| Formula | Symmetry | System | Method | ΔE_sub [eV] |
|---|---|---|---|---|
| ScVSe2Te2 | P-6m2 | Bi substituting for Se, 1 in 8 | PBE+D3(BJ) | 1.5 |